Calculated properties

| Crystal | Symmetry | Theory | Remark | Enthalpy of mixing ΔH_mix from the Cm end members Mg2Zn4Se5Te and Mg2Zn4S5Te [meV per atom] |
|---|---|---|---|---|
| Zn4Mg2Se4STe | #8 | HSE06 | doubtful: it includes the strain energy of another functional's geometry | 2.759 |